With r²SCAN, we obtain for RhCa<sub>3</sub>Ba (Imm2) a ρλ figure of merit along the worst transport axis of 46.1 ×10⁻¹⁶ Ω m².